Simulation summary

| crystal | system | theory | remark | energy per atom to break the cluster up completely into isolated adatoms on the surface [eV] | detachment energy of one atom to an isolated adatom [eV] | formation energy per atom relative to the bulk metal [eV] | average binding energy per atom of the supported cluster, free-atom reference (positive = bound) [eV] |
|---|---|---|---|---|---|---|---|
| 2-atom Pd cluster on single-layer hexagonal BN | lowest form found, unreacted with the surface | PBEsol | the same calculation in r2SCAN+rVV10 missed its lab check | 0.27 | 0.54 | 2.82 | 1.63 |